layered LiVO2 (space group R-3m, no. 166); HSE06+D3; characteristic Debye temperature Θ 756 K
rock salt europous oxide; r2SCANh; characteristic Debye temperature Θ 357 K [experimental value: Debye temperature = 350 K]